Measurements on unstrained KMgF3 (Pm-3m) find a refractive index of 1.404 (at 632.8 nm). Measurements on unstrained KMgF3 (cubic perovskite, Pm-3m) find an electronic permittivity of 2.04. With DFT (PBEsol), we obtain for perovskite potassium magnesium fluoride [No. 221] (+3% uniaxial strain along [110]) a lowest optical phonon frequency at Γ (imaginary shown as negative) of 126.1 cm^-1, a direction-averaged optical dielectric constant of 2.090 and a n_avg (long-wavelength limit, mean over directions) of 1.446.